Computed values

crystal  case  theory  remark  out-of-plane IR intensity per cell [km/mol]
α-cristobalite SiO2(101) surface with 4.9 single silanol groups per nm²  band of the O-H stretch of OH bonded to Hf and Ti (one mode per cell) at the reacting site after the step Hf-O-H* + TiCl4 → Hf-O-TiCl3* + HCl (earlier: HfCl4 binds at O-H and loses Cl as HCl, then H2O replaces the grafted group's Cl with OH, releasing HCl (three times)), cell area 1.6 nm²  rev-vdW-DF2  not checked against measurements; the product may have lower forms  4.3
otherwise H-covered Si(110)  band of the antisymmetric deformation of GeH3 bonded to Ge (2 modes per cell) at the reacting site before the step GeH3* → GeH* + H2(g) (at two bonded surface atoms (Ge-GeH3 and Ge-H)), 1.3 nm² cell  r²SCAN+rVV10  not checked against measurements  2.2
amorphous InGaZnO4 with 6.9 OH per nm²  band of the torsion of OH bonded to Ga (mixed with the Ga-O stretch of O bonded to two Ga and two Zn; one mode per cell) at the reacting site before the step O-H* + O-ZnEt* → (O)2Zn* + C2H6 (earlier: ZnEt2 binds at O-H and loses Et as C2H6), 1.2 nm² cell  rev-vdW-DF2  not checked against measurements; one small patch, and a learned potential made the glass  2.7